Simulation summary

formula, system, method, r(V-C) (center to ligand) [angstrom], V-F internuclear distance [angstrom], Cnt–V–F angle (Cnt = cyclopentadienyl centroid) [°]
gaseous VCpF, name: (cyclopentadienyl)fluorovanadium, ωB97X-D3(BJ), 2.266, 1.823, 180